The 99Ru Mössbauer spectrum of ZrTa2Ru (Immm) was studied in r2SCAN, where its isomer shift against Ru metal (Ru) equals -0.01 mm/s, its quadrupole coupling (Ru) equals -0.42 mm/s, its field gradient Vzz (Ru) equals -5.46 ×10²¹ V/m² and its field gradient's asymmetry (Ru) equals 0.47.
The 99Ru Mössbauer spectrum of LaMnRuC2 (I-4m2) was studied in r2SCAN, where its isomer shift against Ru metal (Ru) equals -0.08 mm/s, its quadrupole coupling (Ru) equals 0.45 mm/s, its field gradient Vzz (Ru) equals 5.79 ×10²¹ V/m² and its field gradient's asymmetry (Ru) equals 0.00.
The Mössbauer hyperfine parameters of 99Ru in La2Ru (P42/mnm, No. 136) was studied in r2SCAN, where its isomer shift against Ru metal (Ru) equals 0.33 mm/s, its quadrupole coupling (Ru) equals -0.17 mm/s, its field gradient Vzz (Ru) equals -2.16 ×10²¹ V/m² and its field gradient's asymmetry (Ru) equals 0.51.
Within r2SCAN, the Mössbauer hyperfine parameters of 99Ru in La2RuAl (Cm, No. 8) is found to have an isomer shift against Ru metal (Ru) of 0.11 mm/s, a quadrupole coupling (Ru) of -1.17 mm/s, a field gradient Vzz (Ru) of -15.1 ×10²¹ V/m² and a field gradient's asymmetry (Ru) of 0.45.
Within r2SCAN, the 99Ru Mössbauer spectrum of CsRuInH6 (P312) is found to have an isomer shift against Ru metal (Ru) of -0.19 mm/s, a quadrupole coupling (Ru) of -0.01 mm/s, a field gradient Vzz (Ru) of -0.107 ×10²¹ V/m² and a field gradient's asymmetry (Ru) of 0.00.
Within r2SCAN, the 99Ru Mössbauer spectrum of VRuIr6 (P4/mmm) is found to have an isomer shift against Ru metal (Ru) of -0.19 mm/s, a quadrupole coupling (Ru) of 0.14 mm/s, a field gradient Vzz (Ru) of 1.84 ×10²¹ V/m² and a field gradient's asymmetry (Ru) of 0.00.
The Mössbauer hyperfine parameters of 99Ru in Zr2Cr3Ru (Cmcm, No. 63) was studied in r2SCAN, where its isomer shift against Ru metal (Ru) equals 0.17 mm/s, its quadrupole coupling (Ru) equals 0.47 mm/s, its field gradient Vzz (Ru) equals 6.12 ×10²¹ V/m² and its field gradient's asymmetry (Ru) equals 0.57.
Within r2SCAN, the 99Ru Mössbauer spectrum of ScCrRu4Ga2 (P4/mmm) is found to have an isomer shift against Ru metal (Ru) of -0.37 mm/s, a quadrupole coupling (Ru) of -0.16 mm/s, a field gradient Vzz (Ru) of -2.12 ×10²¹ V/m² and a field gradient's asymmetry (Ru) of 0.88.
The Mössbauer hyperfine parameters of 99Ru in MgRuIn4 (I4/mcm, No. 140) was studied in r2SCAN, where its isomer shift against Ru metal (Ru) equals -0.58 mm/s, its quadrupole coupling (Ru) equals 0.34 mm/s, its field gradient Vzz (Ru) equals 4.33 ×10²¹ V/m² and its field gradient's asymmetry (Ru) equals 0.00.
Within r2SCAN, the 99Ru Mössbauer spectrum of MnRuRhSb (F-43m) is found to have an isomer shift against Ru metal (Ru) of -0.68 mm/s and a quadrupole coupling (Ru) of 0.00 mm/s.
Within r2SCAN, the Mössbauer hyperfine parameters of 99Ru in La2Ru2Cu (C2/c, No. 15) is found to have an isomer shift against Ru metal (Ru) of 0.07 mm/s, a quadrupole coupling (Ru) of 0.49 mm/s, a field gradient Vzz (Ru) of 6.28 ×10²¹ V/m² and a field gradient's asymmetry (Ru) of 0.46.
Within r2SCAN, the 99Ru Mössbauer spectrum of NiRu2Ir2 (C2/c) is found to have an isomer shift against Ru metal (Ru) of -0.08 mm/s, a quadrupole coupling (Ru) of -0.15 mm/s, a field gradient Vzz (Ru) of -1.90 ×10²¹ V/m² and a field gradient's asymmetry (Ru) of 0.21.